DFT results

* a-InZnO (In:Zn = 1:3), O atom (bonded to 1 In and 3 Zn; 2.49 Å from the defect) at an O vacancy (charge +2; the missing O was bonded to 2 In and 2 Zn; nearest metals In at 1.6 Å, Zn at 2.8 Å, In at 2.8 Å, Zn at 3.2 Å and Zn at 3.2 Å): DFT (r2SCAN) (remark: not checked against measurements; a learned potential made the glass; includes a lasting rearrangement of the glass; without the cell's charged background, about 0.2 eV higher per unit of positive charge; with the core hole its sign may differ) initial-state O 1s core-level binding energy shift relative to the O average in the defect-free film 0.39 eV, initial-state ΔBE(O 1s) vs. the same atom without the defect 0.21 eV
* amorphous form of Ga2O3, O atom (bonded to 3 Ga; 3.12 Å from the defect) at an O vacancy (charge +2; the missing O was bonded to 3 Ga; nearest metals Ga at 2.1 Å, Ga at 2.4 Å, Ga at 3.0 Å, Ga at 3.2 Å and Ga at 3.5 Å): DFT (r2SCAN) (remark: not checked against measurements; a learned potential made the glass; the structure isn't a minimum in HSE06; includes a lasting rearrangement of the glass; without the cell's charged background, about 0.2 eV higher per unit of positive charge; with the core hole its sign may differ) initial-state O 1s core-level binding energy shift relative to the O average in the defect-free film -0.61 eV, initial-state ΔBE(O 1s) vs. the same atom without the defect -0.01 eV
* amorphous InGaZnO4 of low density (5.53 g/cm³), O atom (bonded to 1 In, 1 Ga and 2 Zn; to 1 In, 1 Ga and 1 Zn without the defect; 3.94 Å from the defect) at interstitial H (charge +1; as a hydroxyl; nearest metals Zn at 2.5 Å, In at 2.6 Å, Zn at 2.6 Å, Ga at 2.7 Å and Zn at 2.9 Å): DFT (r2SCAN) (remark: not checked against measurements; a learned potential made the glass; the structure isn't a minimum in HSE06; includes a lasting rearrangement of the glass; without the cell's charged background, about 0.2 eV higher per unit of positive charge; with the core hole its sign may differ) initial-state O 1s core-level binding energy shift relative to the O average in the defect-free film -0.05 eV, initial-state ΔBE(O 1s) vs. the same atom without the defect 0.25 eV
* a-InGaO (In:Ga = 3:1), O atom (bonded to 2 In and 1 Ga; 3.04 Å from the defect) at an O vacancy (charge 0; the missing O was bonded to 2 In and 2 Ga; nearest metals Ga at 1.8 Å, In at 1.9 Å, Ga at 2.2 Å, In at 2.7 Å and Ga at 3.3 Å): DFT (r2SCAN) (remark: not checked against measurements; a learned potential made the glass; it may ionize in a larger cell; with the core hole its sign may differ) initial-state O 1s core-level binding energy shift relative to the O average in the defect-free film -0.73 eV, initial-state ΔBE(O 1s) vs. the same atom without the defect -0.16 eV
* amorphous In-Ga-Zn oxide (In:Ga:Zn = 2:1:1), O atom (bonded to 1 In and 2 Ga; 3.33 Å from the defect) at an O vacancy (charge +2; the missing O was bonded to 2 In and 1 Zn; nearest metals In at 2.5 Å, In at 2.5 Å, Zn at 2.6 Å, Ga at 2.7 Å and Ga at 3.4 Å): DFT (r2SCAN) (remark: not checked against measurements; a learned potential made the glass; without the cell's charged background, about 0.2 eV higher per unit of positive charge; with the core hole its sign may differ) initial-state O 1s core-level binding energy shift relative to the O average in the defect-free film -0.11 eV, initial-state ΔBE(O 1s) vs. the same atom without the defect -0.16 eV
* amorphous In-Ga-Zn oxide (In:Ga:Zn = 1:3:6), O atom (bonded to 1 Ga and 3 Zn; 3.81 Å from the defect) at interstitial H (charge -1; as a hydroxyl; nearest metals Zn at 2.4 Å, Zn at 2.4 Å, In at 2.6 Å, Zn at 2.7 Å and Zn at 2.7 Å): DFT (r2SCAN) (remark: not checked against measurements; a learned potential made the glass; metals trap two of the electrons, and in HSE06 such forms are almost never as stable as charge +1; without the cell's charged background, about 0.2 eV higher per unit of positive charge; with the core hole its sign may differ) initial-state O 1s core-level binding energy shift relative to the O average in the defect-free film 0.42 eV, initial-state ΔBE(O 1s) vs. the same atom without the defect 0.18 eV
* amorphous In-Ga-Zn oxide (In:Ga:Zn = 3:2:1), O atom (bonded to 2 In and 2 Ga; to 2 In and 1 Ga without the defect; 3.14 Å from the defect) at an O vacancy holding one H (charge -1; as H on metal; the missing O was bonded to 2 In, 1 Ga and 1 Zn; nearest metals Ga at 2.1 Å, In at 2.1 Å, Zn at 2.4 Å, In at 2.5 Å and In at 3.6 Å): DFT (r2SCAN) (remark: not checked against measurements; a learned potential made the glass; metals trap two of the electrons, and in HSE06 such forms are almost never as stable as charge +1; includes a lasting rearrangement of the glass; without the cell's charged background, about 0.2 eV higher per unit of positive charge; with the core hole its sign may differ) initial-state O 1s core-level binding energy shift relative to the O average in the defect-free film -0.14 eV, initial-state ΔBE(O 1s) vs. the same atom without the defect 0.20 eV
* a-InGaZnO (In:Ga:Zn = 3:1:2), O atom (neighbours Ga at 1.86 Å (which has 5 O), Zn at 1.96 Å (4 O), In at 2.08 Å (6 O); 2.16 Å from the defect) at an O vacancy (charge +2; the missing O was bonded to 2 In and 1 Ga; nearest metals In at 2.2 Å, In at 2.5 Å, Ga at 3.0 Å, Ga at 3.1 Å and In at 3.3 Å): DFT (r2SCAN) (remark: not checked against measurements; a learned potential made the glass; includes a lasting rearrangement of the glass; without the cell's charged background, about 0.2 eV higher per unit of positive charge; with the core hole its sign may differ) initial-state O 1s core-level binding energy shift relative to the O average in the defect-free film -0.09 eV, initial-state ΔBE(O 1s) vs. the same atom without the defect -0.49 eV
* a-InGaZnO (In:Ga:Zn = 10:1:1), O atom (bonded to 4 In; to 3 In without the defect; 3.45 Å from the defect) at interstitial H (charge -1; as a hydroxyl; nearest metals In at 2.6 Å, In at 2.7 Å, In at 2.7 Å, In at 2.8 Å and In at 2.9 Å): DFT (r2SCAN) (remark: not checked against measurements; a learned potential made the glass; it may ionize in a larger cell; metals trap two of the electrons, and in HSE06 such forms are almost never as stable as charge +1; without the cell's charged background, about 0.2 eV higher per unit of positive charge; with the core hole its sign may differ) initial-state O 1s core-level binding energy shift relative to the O average in the defect-free film -0.17 eV, initial-state ΔBE(O 1s) vs. the same atom without the defect -0.17 eV
* amorphous In2O3, O atom (bonded to 4 In; 3.29 Å from the defect) at an O vacancy (charge 0; the missing O was bonded to 3 In; nearest metals In at 1.5 Å, In at 2.0 Å, In at 2.3 Å, In at 3.4 Å and In at 3.6 Å): DFT (r2SCAN) (remark: not checked against measurements; a learned potential made the glass; it may ionize in a larger cell; with the core hole its sign may differ) initial-state O 1s core-level binding energy shift relative to the O average in the defect-free film 0.25 eV, initial-state ΔBE(O 1s) vs. the same atom without the defect 0.11 eV
* a-InGaZnO (In:Ga:Zn = 5:1:3), O atom (bonded to 4 In; to 3 In without the defect; 2.72 Å from the defect) at interstitial H (charge -1; as H on metal; nearest metals In at 1.9 Å, In at 1.9 Å, In at 2.5 Å, In at 2.8 Å and Zn at 3.3 Å): DFT (r2SCAN) (remark: not checked against measurements; a learned potential made the glass; usually not the lowest form at this charge; without the cell's charged background, about 0.2 eV higher per unit of positive charge; with the core hole its sign may differ) initial-state O 1s core-level binding energy shift relative to the O average in the defect-free film -0.49 eV, initial-state ΔBE(O 1s) vs. the same atom without the defect -0.10 eV
* a-InGaO (In:Ga = 1:1), O atom (bonded to 3 In and 1 Ga; 3.50 Å from the defect) at an O vacancy (charge 0; the missing O was bonded to 2 In and 1 Ga; nearest metals In at 1.6 Å, In at 1.8 Å, Ga at 2.2 Å, Ga at 3.6 Å and Ga at 3.7 Å): DFT (r2SCAN) (remark: not checked against measurements; a learned potential made the glass; with the core hole its sign may differ) initial-state O 1s core-level binding energy shift relative to the O average in the defect-free film 0.39 eV, initial-state ΔBE(O 1s) vs. the same atom without the defect -0.21 eV
* a-InGaZnO (In:Ga:Zn = 1:4:1), O atom (bonded to 1 In and 2 Ga; 2.55 Å from the defect) at an O vacancy holding one H (charge -1; as H on metal; the missing O was bonded to 3 Ga; nearest metals Ga at 1.8 Å, Ga at 2.2 Å, Ga at 2.4 Å, Ga at 2.8 Å and Zn at 3.2 Å): DFT (r2SCAN) (remark: not checked against measurements; a learned potential made the glass; it may ionize in a larger cell; metals trap two of the electrons, and in HSE06 such forms are almost never as stable as charge +1; without the cell's charged background, about 0.2 eV higher per unit of positive charge; with the core hole its sign may differ) initial-state O 1s core-level binding energy shift relative to the O average in the defect-free film -0.07 eV, initial-state ΔBE(O 1s) vs. the same atom without the defect 0.13 eV
* a-InGaZnO (In:Ga:Zn = 1:1:2), O atom (bonded to 1 In, 1 Ga and 2 Zn; 2.95 Å from the defect) at interstitial H (charge -1; as H on metal; nearest metals Zn at 1.7 Å, Zn at 1.8 Å, Ga at 2.2 Å, Zn at 2.9 Å and Zn at 3.1 Å): DFT (r2SCAN) (remark: not checked against measurements; a learned potential made the glass; usually not the lowest form at this charge; includes a lasting rearrangement of the glass; without the cell's charged background, about 0.2 eV higher per unit of positive charge; with the core hole its sign may differ) initial-state O 1s core-level binding energy shift relative to the O average in the defect-free film 0.20 eV, initial-state ΔBE(O 1s) vs. the same atom without the defect 0.00 eV
* a-InZnO (In:Zn = 1:1), O atom (bonded to 3 In and 1 Zn; 2.70 Å from the defect) at interstitial H (charge +1; as a hydroxyl; nearest metals Zn at 2.4 Å, In at 2.5 Å, Zn at 2.6 Å, In at 2.6 Å and In at 2.7 Å): DFT (r2SCAN) (remark: not checked against measurements; a learned potential made the glass; without the cell's charged background, about 0.2 eV higher per unit of positive charge; with the core hole its sign may differ) initial-state O 1s core-level binding energy shift relative to the O average in the defect-free film 0.40 eV, initial-state ΔBE(O 1s) vs. the same atom without the defect -0.13 eV
* a-InZnO (In:Zn = 1:2), O atom (bonded to 4 Zn; 3.83 Å from the defect) at interstitial H (charge -1; as a hydroxyl; nearest metals Zn at 2.4 Å, In at 2.4 Å, In at 2.8 Å, Zn at 3.0 Å and In at 3.0 Å): DFT (r2SCAN) (remark: not checked against measurements; a learned potential made the glass; it may ionize in a larger cell; metals trap two of the electrons, and in HSE06 such forms are almost never as stable as charge +1; without the cell's charged background, about 0.2 eV higher per unit of positive charge; with the core hole its sign may differ) initial-state O 1s core-level binding energy shift relative to the O average in the defect-free film -0.54 eV, initial-state ΔBE(O 1s) vs. the same atom without the defect 0.03 eV
* a-InGaZnO (In:Ga:Zn = 4:2:3), O atom (bonded to 3 In; 2.98 Å from the defect) at an O vacancy (charge 0; the missing O was bonded to 2 In and 1 Ga; nearest metals Ga at 1.6 Å, In at 1.8 Å, In at 1.9 Å, In at 3.1 Å and Ga at 3.3 Å): DFT (r2SCAN) (remark: not checked against measurements; a learned potential made the glass; with the core hole its sign may differ) initial-state O 1s core-level binding energy shift relative to the O average in the defect-free film -0.30 eV, initial-state ΔBE(O 1s) vs. the same atom without the defect 0.07 eV
* a-InGaZnO (In:Ga:Zn = 2:2:1), O atom (bonded to 2 In and 2 Ga; 3.13 Å from the defect) at interstitial H (charge -1; as H on metal; nearest metals In at 1.8 Å, In at 2.1 Å, Ga at 3.3 Å, Zn at 3.4 Å and In at 3.6 Å): DFT (r2SCAN) (remark: not checked against measurements; a learned potential made the glass; usually not the lowest form at this charge; without the cell's charged background, about 0.2 eV higher per unit of positive charge; with the core hole its sign may differ) initial-state O 1s core-level binding energy shift relative to the O average in the defect-free film 0.25 eV, initial-state ΔBE(O 1s) vs. the same atom without the defect -0.32 eV
* a-InZnO (In:Zn = 5:1), O atom (bonded to 4 In; 3.08 Å from the defect) at an O vacancy (charge +2; the missing O was bonded to 4 In and 1 Zn; nearest metals Zn at 2.2 Å, In at 2.5 Å, In at 2.6 Å, In at 2.7 Å and In at 2.8 Å): DFT (r2SCAN) (remark: not checked against measurements; a learned potential made the glass; without the cell's charged background, about 0.2 eV higher per unit of positive charge; with the core hole its sign may differ) initial-state O 1s core-level binding energy shift relative to the O average in the defect-free film 0.57 eV, initial-state ΔBE(O 1s) vs. the same atom without the defect 0.24 eV
* a-InGaZnO (In:Ga:Zn = 5:1:6), O atom (bonded to 3 In and 1 Zn; 2.63 Å from the defect) at interstitial H (charge -1; as H on metal; nearest metals In at 1.8 Å, Zn at 2.2 Å, Zn at 2.5 Å, Zn at 3.2 Å and In at 3.3 Å): DFT (r2SCAN) (remark: not checked against measurements; a learned potential made the glass; usually not the lowest form at this charge; without the cell's charged background, about 0.2 eV higher per unit of positive charge; with the core hole its sign may differ) initial-state O 1s core-level binding energy shift relative to the O average in the defect-free film -0.24 eV, initial-state ΔBE(O 1s) vs. the same atom without the defect -0.05 eV